| formula | space group | case | method | remark | result |
|---|---|---|---|---|---|
| WSiAs | P4/nmm | on the lattice of NbSiAs | DFT-r2SCAN | - | ρ × λ parallel to the c axis 16.93 10⁻¹⁶ Ω m² |
| 9R Li | R$\bar{3}$m | - | DFT-PBEsol | - | ρ × λ parallel to the c axis 9.341 10⁻¹⁶ Ω m²; E − E$_{bcc}$ -2.95 meV/atom |
| TiSiC | I-4m2 | - | DFT-PBEsol | - | ρ × λ parallel to the c axis 13.95 10⁻¹⁶ Ω m² |
| ZrTa$_{2}$C$_{3}$ | P$\bar{3}$m1 | - | DFT-PBEsol | - | ρ × λ parallel to the c axis 9.781 10⁻¹⁶ Ω m² |
| RhO2 | P42/mnm | at 6 GPa | DFT-PBEsol | - | ρ × λ parallel to the c axis 11.87 10⁻¹⁶ Ω m² |
| LaMo$_{2}$B$_{2}$ | I4/mmm | - | DFT-PBEsol | - | ρ × λ parallel to the c axis 58.63 10⁻¹⁶ Ω m² |
| InBP$_{2}$ | R$\bar{3}$m | - | DFT-r2SCAN | doubtful | ρ × λ parallel to the c axis 6.981 10⁻¹⁶ Ω m² |
| rocksalt TiC | Fm$\bar{3}$m | -1.5% uniaxial strain along [111] | DFT-PBEsol | - | ρ × λ parallel to the c axis 21.35 10⁻¹⁶ Ω m²; energy difference ΔE with respect to the unstrained lattice 2.887 meV/atom; uniaxial stress (tension positive) -6.274 GPa |
| SrGa$_{4}$ | I4/mmm | - | DFT-PBEsol | - | ρ × λ parallel to the c axis 45.32 10⁻¹⁶ Ω m² |
| ZrC2 | P6/mmm | - | DFT-PBEsol | - | ρ × λ parallel to the c axis 8.134 10⁻¹⁶ Ω m² |
| BaSn$_{5}$ | P6/mmm | on the lattice of BaAu5 | DFT-PBEsol | - | ρ × λ parallel to the c axis 9.440 10⁻¹⁶ Ω m² |
| TiTaVC$_{2}$ | R3m | - | DFT-r2SCAN | - | ρ × λ parallel to the c axis 22.14 10⁻¹⁶ Ω m² |
| hcp Mg | P63/mmc | - | DFT-r2SCAN | - | ρ × λ parallel to the c axis 10.09 10⁻¹⁶ Ω m² |
| Au5Sn | R32 | - | DFT-r2SCAN | - | ρ × λ parallel to the c axis 15.71 10⁻¹⁶ Ω m² |
| CsCl-type MgPd | Pm$\bar{3}$m | +1% biaxial strain in the (001) plane | RPBE | - | ρ × λ parallel to the c axis 10.49 10⁻¹⁶ Ω m²; avg. in-plane stress (+ = tension) -1.443 GPa |
| TiW$_{2}$N$_{3}$ | P$\bar{6}$m2 | - | DFT-r2SCAN | - | ρ × λ parallel to the c axis 18.57 10⁻¹⁶ Ω m² |